Computed values

transition-state theory on rev-vdW-DF2//r2SCAN+rVV10 predicts that the reaction [C2H2N3]* + Mo(CO)6 → [C2H2N3]Mo(CO)5* + CO at a full inhibitor layer of 1,2,4-triazole (bound by triazole → C2H2N3* + ½ H2; 5.6 per nm²), less one molecule per cell, on bare TiN(100) (1.78 nm² cell, gas at 10 Pa) (remark: not checked against measurements; from a constrained structure, not a true saddle; with estimated vibrations) has a k$_B$ T² d ln k/dT for the reaction from the adsorbed state at 250 °C of 1.33 eV, a log10 of the rate constant from the adsorbed state in s⁻¹ at 250 °C of -2.2, a log k$_b$ (base 10, backward reaction, s⁻¹) at 250 °C of 5.2 and a log10 of the reactive uptake coefficient at 250 °C of -13.4.
r2SCAN+rVV10 predicts that the reaction [C6H4FN]H* + Ru(EtCp)2 → [C6H4FN]Ru(EtCp)* + EtCpH (Ru(EtCp)2 = bis(ethylcyclopentadienyl)ruthenium) at a full inhibitor layer of FC6H4NH2 (bound by FC6H4NH2 → C6H5NF* + ½ H2; 2.5 per nm²), less one molecule per cell, on clean (0001) surface of ruthenium (in-plane cell area 1.57 nm²) has a q$_{Bader}$ of the reacting N atom at the transition state of -1.21 e, a q$_{Bader}$ of the reacting H atom at the transition state of 0.25 e, a q$_{Bader}$ of the reacting Ru atom at the transition state of 0.82 e and a q$_{Bader}$ of the reacting C atom at the transition state of -0.13 e.
HSE06-D3(BJ)//r2SCAN+rVV10 predicts that the reaction O-H* + Hf(NMe2)4 → O-Hf(NMe2)3* + HNMe2 (Hf(NMe2)4 = tetrakis(dimethylamido)hafnium) at a full inhibitor layer of benzotriazole (bound by benzotriazole + OH* → C6H4N3* + H2O; 4.2 per nm²) on amorphous HfO$_2$ with 6.7 OH/nm² (in-plane cell area 1.19 nm²) (remark: not checked against measurements; a surface atom is drawn up, over an unknown barrier; one patch of a glass that a learned potential made) has a reaction energy from the separated reactants to the adsorbed products of 1.48 eV and an energy of the separated products relative to the separated reactants of 1.44 eV.
r2SCAN+rVV10 gives SiH3(NSi2H6) adsorbed on a full inhibitor layer of butanethiol (bound by BuSH → C4H9S* + ½ H2; 6.1 per nm²), less one molecule per cell, on clean (110) surface of tungsten (in-plane cell area 1.48 nm²) (remark: the reference layer relaxed to a lower form) a minimum Si(molecule)–H(inhibitor) distance of 2.80 Å, a precursor Si height above the top non-hydrogen atom of the undisturbed layer of 2.3 Å and an adsorbate net charge from Bader analysis of 0.01 e.
r2SCAN+rVV10 gives the reaction O-H* + AlH3(NMe3) → O-AlH2(NMe3)* + H2 (AlH3(NMe3) = trihydrido(trimethylamine)aluminium) on amorphous SiO$_2$ with 4.1 OH/nm² (in-plane cell area 1.45 nm²) (remark: this method missed its lab check on barriers; one patch of a glass that a learned potential made; the slab has a lower form) an activation barrier relative to the adsorbed state of 0.42 eV and a saddle-point energy relative to the isolated reactants of -0.75 eV.